m-HfO2 (111) slab in vacuum (P21/c, 5 cation layers), surface loading of 6 H2O for every 49 Å² of each face
functional: r2SCAN+rVV10
remark: not checked against measurements; some molecules are loosely bound and turn easily; sensitive to the arrangement of H; the k-mesh can miss a band edge
electron affinity (from the bulk band edge, mean of both faces): 1.46 eV

m-Hf0.5Zr0.5O2 (001) slab in vacuum (P21/c, 5 cation layers), bare, with alternating planes of hafnium and zirconium
functional: HSE06 on r2SCAN+rVV10 geometries
remark: not checked against measurements; the k-mesh can miss a band edge
electron affinity (from the bulk band edge, face with the higher vacuum level): 3.02 eV
electron affinity (from the bulk band edge, face with the lower vacuum level): 2.96 eV

isolated slab with 8 metal-atom layers built from bulk P42/nmc ZrO2 in the (100) orientation, indexed with a = 3.6 Å, b = 3.6 Å, c = 5.2 Å, 3 × (O → NH) per 37 Å² on each surface
functional: HSE06 on r2SCAN+rVV10 geometries
remark: not checked against measurements; it may have no barrier to the lower form; sensitive to the arrangement of H; only metastable; the k-mesh can miss a band edge
electron affinity (from the bulk band edge, face with the higher vacuum level): 0.60 eV
electron affinity (from the bulk band edge, face with the lower vacuum level): 0.53 eV

substrate-free film of 7 cation layers cut parallel to (10-10) from a wurtzite-type AlN crystal (P63mc), zero adsorbate coverage
functional: r2SCAN+rVV10
remark: not checked against measurements; the k-mesh can miss a band edge
electron affinity (from the bulk band edge, mean of both faces): 1.33 eV